Calculated properties

Within HSE, O migration by the vacancy mechanism in Ga2O3 (β-phase, charge +2) (remark: not checked against measurements) is found to have a single-hop energy barrier at the third-shortest hop distance of 2.81 Å of 2.05 eV.

He hopping between interstitial positions in boron arsenide (zinc-blende, charge state 0) was studied in CCSD(T) embedded in RPA+ (remark: The region's orbitals weren't clearly set apart from the rest in both structures, so the two regions may not be alike; this method missed its lab check), where its energy barrier for migration in three dimensions equals 1.29 eV.

Within r²SCAN, Al hopping between interstitial positions in cubic carbon in Fd-3m, no. 227 (diamond-cubic, charge state +3) is found to have a 3D migration energy barrier Em of 1.84 eV.

N hopping between interstitial positions in cubic copper(I) oxide in Pn-3m, no. 224 (cuprite, charge state -1) was studied in HSE (remark: At the lowest form the closed shell isn't the lowest electronic state; In HSE06 the form with 2 unpaired electrons is 0.26 eV lower, and its own barrier is 1.32 eV), where its 3D migration energy barrier Em equals 1.17 eV.

Within HSE, Ta hopping between interstitial positions in monoclinic hafnia in P2_1/c, no. 14 (monoclinic, charge state +2, unpaired electrons: 1) is found to have a migration barrier along [1 0 1] of 2.72 eV.

Ga-vacancy-assisted migration of Ga-site Al in gallium(III) nitride (charge state -3) was studied in CCSD(T) embedded in RPA+ (remark: this method missed its lab check), where its migration energy within the (0 0 1) plane equals 2.19 eV.

Within r²SCAN on a learned potential's paths, Zn hopping between interstitial positions in zinc(II) oxide (ion charge: 2, path: the easiest) is found to have a migration energy of 0.33 eV.

S hopping between interstitial positions in cubic scandia in Ia-3, no. 206 (bixbyite, charge state -2) was studied in r²SCAN (remark: In r2SCAN a form with the displaced host atom further from the guest, or the host further rearranged, lies up to 1.1 eV below the lowest compact form), where its 3D migration energy barrier Em equals 1.68 eV.